Simulation summary

When Ir2 Mg1 Si1 in #63 is calculated with r²SCAN, the colour parameter L* is 73, the CIE a* is -2, the CIELAB b* (+ yellow, − blue) is -3 and the C* (CIELAB color) is 4.